- Na2ZrTe2Se (space group C2/m): r²SCAN+rVV10 zz component of the Zr electric-field-gradient tensor in its principal axis system -1.24 ×10²¹ V/m², electric field gradient asymmetry η at the zirconium nucleus 0.24, Zr quadrupolar coupling constant CQ (absolute value) 5.26 MHz, highest ν_NQR(Zr) 1.56 MHz, zz component of the Te electric-field-gradient tensor in its principal axis system -7.00 ×10²¹ V/m², electric field gradient asymmetry η at the tellurium nucleus 0.14
- C13H6CrO5 (space group P-1): r²SCAN+rVV10 zz component of the Cr electric-field-gradient tensor in its principal axis system 2.50 ×10²¹ V/m², electric field gradient asymmetry η at the chromium nucleus 0.17, Cr quadrupolar coupling constant CQ (absolute value) 9.06 MHz, highest ν_NQR(Cr) 4.55 MHz
- C15 HoPt2: r2SCAN zz component of the Ho electric-field-gradient tensor in its principal axis system 0.00 ×10²¹ V/m²
- MgCd2RuO6 (space group P21/c): r2SCAN zz component of the Ru electric-field-gradient tensor in its principal axis system 1.88 ×10²¹ V/m², electric field gradient asymmetry η at the ruthenium nucleus 0.20, Ru quadrupolar coupling constant CQ (absolute value) 20.9 MHz, highest ν_NQR(Ru) 6.23 MHz
- PdBe4Al (space group F-43m): r2SCAN zz component of the Pd electric-field-gradient tensor in its principal axis system 0.00 ×10²¹ V/m², zz component of the Be electric-field-gradient tensor in its principal axis system -0.35 ×10²¹ V/m², electric field gradient asymmetry η at the beryllium nucleus 0.00, Be quadrupolar coupling constant CQ (absolute value) 0.454 MHz, highest ν_NQR(Be) 0.227 MHz, zz component of the Al electric-field-gradient tensor in its principal axis system 0.00 ×10²¹ V/m²
- RhBiP (space group P21/c): r2SCAN zz component of the Rh electric-field-gradient tensor in its principal axis system -4.41 ×10²¹ V/m², electric field gradient asymmetry η at the rhodium nucleus 0.89, zz component of the Bi electric-field-gradient tensor in its principal axis system 19.2 ×10²¹ V/m², electric field gradient asymmetry η at the bismuth nucleus 0.97, Bi quadrupolar coupling constant CQ (absolute value) 196 MHz, highest ν_NQR(Bi) 29.9 MHz
- SrTeCl6 (space group R-3): r²SCAN+rVV10 zz component of the Sr electric-field-gradient tensor in its principal axis system 0.162 ×10²¹ V/m², electric field gradient asymmetry η at the strontium nucleus 0.00, Sr quadrupolar coupling constant CQ (absolute value) 1.19 MHz, highest ν_NQR(Sr) 0.199 MHz, zz component of the Te electric-field-gradient tensor in its principal axis system -0.77 ×10²¹ V/m², electric field gradient asymmetry η at the tellurium nucleus 0.00
- CoNi3P2 (space group Ibam): r2SCAN zz component of the Co electric-field-gradient tensor in its principal axis system 0.35 ×10²¹ V/m², electric field gradient asymmetry η at the cobalt nucleus 0.12, Co quadrupolar coupling constant CQ (absolute value) 3.54 MHz, highest ν_NQR(Co) 0.757 MHz, zz component of the P electric-field-gradient tensor in its principal axis system -4.05 ×10²¹ V/m², electric field gradient asymmetry η at the phosphorus nucleus 0.12
- ScTa5C6 (space group C2/m): r2SCAN zz component of the Sc electric-field-gradient tensor in its principal axis system -0.26 ×10²¹ V/m², electric field gradient asymmetry η at the scandium nucleus 0.15, Sc quadrupolar coupling constant CQ (absolute value) 1.41 MHz, highest ν_NQR(Sc) 0.301 MHz
- In5Sn (space group C2/m): r2SCAN zz component of the Sn electric-field-gradient tensor in its principal axis system -7.89 ×10²¹ V/m², electric field gradient asymmetry η at the tin nucleus 0.43
- BaVO3Cl (space group Pnma): r2SCAN zz component of the Ba electric-field-gradient tensor in its principal axis system -2.74 ×10²¹ V/m², electric field gradient asymmetry η at the barium nucleus 0.59, Ba quadrupolar coupling constant CQ (absolute value) 15.6 MHz, highest ν_NQR(Ba) 8.25 MHz, zz component of the V electric-field-gradient tensor in its principal axis system -1.78 ×10²¹ V/m², electric field gradient asymmetry η at the vanadium nucleus 0.96
- Li6CdI8 (space group Fm-3m): r²SCAN+rVV10 zz component of the Li electric-field-gradient tensor in its principal axis system 0.00 ×10²¹ V/m², zz component of the Cd electric-field-gradient tensor in its principal axis system 0.00 ×10²¹ V/m²
- HoBe3As3 (space group R-3): r2SCAN zz component of the Be electric-field-gradient tensor in its principal axis system -0.105 ×10²¹ V/m², electric field gradient asymmetry η at the beryllium nucleus 0.29, Be quadrupolar coupling constant CQ (absolute value) 0.134 MHz, highest ν_NQR(Be) 0.068 MHz, zz component of the As electric-field-gradient tensor in its principal axis system 2.98 ×10²¹ V/m², electric field gradient asymmetry η at the arsenic nucleus 0.99
- Rb2Pb2Ge2O7 (space group P-3m1): r2SCAN zz component of the Ge electric-field-gradient tensor in its principal axis system 9.11 ×10²¹ V/m², electric field gradient asymmetry η at the germanium nucleus 0.00, Ge quadrupolar coupling constant CQ (absolute value) 43.2 MHz, highest ν_NQR(Ge) 7.20 MHz
- K2H4TeO6 (space group C2/c): r²SCAN+rVV10 zz component of the Te electric-field-gradient tensor in its principal axis system 10.8 ×10²¹ V/m², electric field gradient asymmetry η at the tellurium nucleus 0.74
- CsPbAcSe3 (space group P21/m): r²SCAN+rVV10 zz component of the Cs electric-field-gradient tensor in its principal axis system -5.44 ×10²¹ V/m², electric field gradient asymmetry η at the cesium nucleus 0.16, Cs quadrupolar coupling constant CQ (absolute value) 0.451 MHz, highest ν_NQR(Cs) 0.096 MHz, zz component of the Pb electric-field-gradient tensor in its principal axis system -16.4 ×10²¹ V/m², electric field gradient asymmetry η at the lead nucleus 0.10